First-principles data

* indium nickel bismuth antimonide (In4Ni4Bi3Sb) (P-43m, cubic): r²SCAN formation energy -0.06 eV per atom